Simulation summary

a 5-layer WS₂ slab with the stacking sequence AbA-BaB-AbA-BaB-AbA (atomic planes listed from the bottom, A/B/C for anions and a/b/c for cations) was studied in LDA (remark: not checked against measurements; the LDA lacks long-range dispersion), where its layer-layer binding energy per vdW interface equals 12.67 meV/Å². a 5-layer stack of WSe2 in AbA CaC BcB CbC BcB stacking (sites lettered from the bottom, anions in capitals) was studied in LDA (remark: not checked against measurements; the LDA lacks long-range dispersion), where its layer-layer binding energy per vdW interface equals 12.93 meV/Å². Within r2SCAN+rVV10, a 5-layer stack of MoS2 in AbA CaC AbA BaB AbA stacking (atomic planes listed from the bottom, A/B/C for anions and a/b/c for cations) (remark: not checked against measurements) is found to have a layer-layer binding energy per vdW interface of 22.24 meV/Å², an out-of-plane potential difference (top minus bottom, in vacuum) of -1.1 mV and an out-of-plane 2D polarization (positive upward) of -0.010 pC/m. Within r2SCAN+rVV10, a 3-layer stack of BN in Ab Bc Ab stacking (atomic planes listed from the bottom, A/B/C for anions and a/b/c for cations) (remark: not checked against measurements) is found to have a layer-layer binding energy per vdW interface of 20.75 meV/Å².